Calculated properties

GaP (No. 216), O solute atom at an P lattice site, coherent TB on (111),, rotation twin, q = +1 by r2SCAN (VASP) (remark: not checked against measurements; uncertain by about 0.005 eV from the potential step across the fault) -> dopant segregation energy at the site closest to the fault plane, taken from the side of the polar fault with the lower dopant energy, negative values meaning segregation is favored -0.033 eV
Pt substituting for one Al atom in the outermost atomic layer of Al-terminated NiAl(100) by RPBE on rescaled rev-vdW-DF2 geometries (remark: the same calculation in rev-vdW-DF2 missed its lab check on pure metals) -> segregation energy E_seg with respect to the same type of site at a depth of 5.7 Å (negative if this site is favoured) -1.58 eV
Nb filling a single Ni vacancy 0.7 Å beneath the δ-Ni2Si(100) surface with Ni termination, indexed with b < a < c by rev-vdW-DF2 (remark: this method missed its lab check on pure metals; a host atom moved far off its site; reference state: a whole plane shifted sideways, so it may depend on the slab's size) -> segregation energy E_seg with respect to the same type of site at a depth of 3.8 Å (negative if this site is favoured) 0.13 eV
Hf (No. 194), H interstitial at the (0001) I2 stacking fault by PBEsol on r2SCAN geometries (remark: not checked against measurements) -> E_seg at the most favorable fault site, negative for attraction to the fault -0.292 eV
Au (No. 225), O interstitial at the (111) intrinsic stacking fault by PBEsol on rescaled r2SCAN geometries (VASP) (remark: not checked against measurements) -> E_seg at the most favorable fault site, negative for attraction to the fault -0.002 eV